the gas-phase dissociation AlCl3(PMe3) → AlCl3 + PMe3 was studied in CCSD(T)//ωB97X-D3(BJ) (remark: not checked against measurements), where its BDE(0 K) equals 1.54 eV.
the gas-phase dissociation Si(nBu)Cl3 → Si(nBu)Cl2 + Cl was studied in CCSD(T)//ωB97X-D3(BJ) (remark: not checked against measurements), where its BDE(0 K) equals 4.82 eV.
Within ωB97M-V//ωB97X-D3(BJ), the gas-phase dissociation Te(NH2)(NHtBu) → Te(NH2) + NHtBu (remark: not checked against measurements) is found to have a BDE(0 K) of 2.12 eV.
Cr(CO)4(PF3) → Cr(CO)3(PF3) + CO (gas phase) was studied in PBE0-D3(BJ)//ωB97X-D3(BJ) (remark: not checked against measurements), where its BDE(0 K) equals 1.86 eV.
Within CCSD(T)//ωB97X-D3(BJ), the gas-phase dissociation ZrCpBr2 → ZrCpBr + Br (remark: not checked against measurements) is found to have a BDE(0 K) of 4.48 eV.
the gas-phase dissociation LaEt2(NH2) → LaEt2 + NH2 was studied in CCSD(T)//ωB97X-D3(BJ) (remark: not checked against measurements), where its BDE(0 K) equals 4.06 eV.
the gas-phase dissociation GaH(NMe2)2 → GaH(NMe2) + NMe2 was studied in CCSD(T)//ωB97X-D3(BJ) (remark: not checked against measurements), where its BDE(0 K) equals 3.32 eV.
Within PBE0-D3(BJ)//ωB97X-D3(BJ), the gas-phase dissociation Pt(CO)3(NMe3) → Pt(CO)3 + NMe3 (remark: not checked against measurements) is found to have a BDE(0 K) of 0.42 eV.
Within CCSD(T)//ωB97X-D3(BJ), the gas-phase dissociation MoO2Cl(NMe2) → MoOCl(NMe2) + O (remark: not checked against measurements; some of this molecule's thresholds have a large triples correction; a ground state's spin is unsure) is found to have a BDE(0 K) of 6.69 eV.
Within CCSD(T)//ωB97X-D3(BJ), the gas-phase dissociation nacnac → CH3NCCHC(CH3)NCH3 + CH3 (parent molecule: the neutral radical of the N,N'-dimethyl-2,4-pentanediiminato ligand) (remark: not checked against measurements) is found to have a BDE(0 K) of 1.67 eV.
the gas-phase dissociation ScH(iPr)2 → Sc(iPr)2 + H was studied in B2GP-PLYP-D3(BJ)//ωB97X-D3(BJ) (remark: not checked against measurements), where its BDE(0 K) equals 3.23 eV.
the gas-phase dissociation Co(CO)(NO)(PMe3) → Co(CO)(PMe3) + NO was studied in r2SCAN-D4//ωB97X-D3(BJ) (remark: not checked against measurements), where its BDE(0 K) equals 2.58 eV.
the gas-phase dissociation ScCl2(OSiMe3) → ScCl(OSiMe3) + Cl was studied in PBE0-D3(BJ)//ωB97X-D3(BJ) (remark: not checked against measurements), where its BDE(0 K) equals 5.21 eV.
Within PBE0-D3(BJ)//ωB97X-D3(BJ), the gas-phase dissociation AsMe2(OiPr) → AsMe(OiPr) + CH3 (remark: not checked against measurements) is found to have a BDE(0 K) of 2.61 eV.
the gas-phase dissociation MgCp(SiH3) → Mg(SiH3) + Cp was studied in CCSD(T)//ωB97X-D3(BJ) (remark: not checked against measurements), where its BDE(0 K) equals 3.75 eV.
the gas-phase dissociation Zr(OMe)3(OSiMe3) → Zr(OMe)2(OSiMe3) + OCH3 was studied in r2SCAN-D4//ωB97X-D3(BJ) (remark: not checked against measurements), where its BDE(0 K) equals 4.65 eV.
Within ωB97M-V//ωB97X-D3(BJ), the gas-phase dissociation AsH(NEt2)2 → AsH(NEt2) + NEt2 (remark: not checked against measurements) is found to have a BDE(0 K) of 2.21 eV.
the gas-phase dissociation Co(C2Me2)(CO)2(NO) → Co(CO)2(NO) + MeC≡CMe (C2Me2: 2-butyne) was studied in PBE0-D3(BJ)//ωB97X-D3(BJ) (remark: not checked against measurements), where its BDE(0 K) equals 0.94 eV.
the gas-phase dissociation BMe2Ph → BMePh + CH3 was studied in PBE0-D3(BJ)//ωB97X-D3(BJ) (remark: not checked against measurements), where its BDE(0 K) equals 4.29 eV.
the gas-phase dissociation PMe2(SiMe3) → PMe(SiMe3) + CH3 was studied in PBE0-D3(BJ)//ωB97X-D3(BJ) (remark: not checked against measurements), where its BDE(0 K) equals 2.97 eV.
Within ωB97M-V//ωB97X-D3(BJ), the gas-phase dissociation MnEt(CO)5 → MnEt(CO)4 + CO (remark: not checked against measurements) is found to have a BDE(0 K) of 0.86 eV.
Within B2GP-PLYP-D3(BJ)//ωB97X-D3(BJ), the gas-phase dissociation SeH(NHtBu) → Se(NHtBu) + H (remark: not checked against measurements) is found to have a BDE(0 K) of 2.62 eV.
Within CCSD(T)//ωB97X-D3(BJ), the gas-phase dissociation HfCp(OMe) → HfCp + OCH3 (remark: not checked against measurements; spin-contaminated) is found to have a BDE(0 K) of 5.24 eV.
Within CCSD(T)//ωB97X-D3(BJ), the gas-phase dissociation Al(EtCp)Me2 → AlMe2 + EtCp (remark: not checked against measurements) is found to have a BDE(0 K) of 3.41 eV.